{"compound": "MoTiC2(11-20) surface", "space_group": "R-3m, #166", "system": "9.1 Å thick layer", "method": "r²SCAN", "density of states within about 0.2 eV of the Fermi level [states/eV per atom]": 0.392}
{"compound": "Pb7La3", "space_group": "Cmmm, #65", "method": "r²SCAN", "density of states within about 0.2 eV of the Fermi level [states/eV per atom]": 0.530}
{"compound": "WNbS4", "space_group": "C2/m, #12", "system": "2D sheet, 1-layer", "method": "LDA", "density of states within about 0.2 eV of the Fermi level [states/eV per atom]": 0.463}
{"compound": "TiGeSb(100) surface", "space_group": "P4/nmm, #129", "system": "3.7 Å thick layer", "method": "LDA", "density of states within about 0.2 eV of the Fermi level [states/eV per atom]": 0.894}
{"compound": "diplatinum silicide", "space_group": "I4/mmm, #139", "method": "optB86b-vdW", "density of states within about 0.2 eV of the Fermi level [states/eV per atom]": 0.251, "mean Fermi velocity [10⁵ m/s]": 10.58}
{"compound": "Ru2Mg3(001) surface", "space_group": "P4_132, #213", "system": "5.2 Å thick layer", "method": "GGA-PBE", "density of states within about 0.2 eV of the Fermi level [states/eV per atom]": 0.566}
{"compound": "ReMoSe4", "space_group": "Cm, #8", "system": "2D sheet, 1-layer", "method": "r²SCAN", "density of states within about 0.2 eV of the Fermi level [states/eV per atom]": 0.398}
{"compound": "PtPdSi", "space_group": "I-4m2", "method": "PW91", "density of states within about 0.2 eV of the Fermi level [states/eV per atom]": 0.436, "mean Fermi velocity [10⁵ m/s]": 6.972}